Simulation summary

When AsPS3 (Pc, No. 7) is calculated with HSE06+D3(BJ) (remark: doubtful: it includes the strain energy of another functional's geometry), the formation energy referenced to the P21/c phases of As2S3 and P2S3 is -3.107 meV atom⁻¹.